At the DFT-r2SCAN level, Rb2ZnSnTe4 (I-42m, No. 121) shows a formation energy of -0.79 eV/atom.
According to DFT-r2SCAN, ordered InP0.8Sb0.2 (Imm2, No. 44) (-1.2% (100) biaxial strain) has a lattice constant a of 4.302 Å, a lattice constant b of 21.10 Å, a lattice constant c of 5.950 Å, a density of 5.042 g/cm³, a mean distance to the nearest neighbour of 2.564 Å and a shortest distance from In to its first shell of neighbours of 2.537 Å.
According to DFT-HSE06, ScZn2Ge (P4/mmm, No. 123) has a calculated band gap of 0.00 eV.
According to r2SCAN+SOC, TiTa2Pt (Ama2, No. 40) has a density of states within about 0.2 eV of the Fermi level of 0.481 states/eV per atom.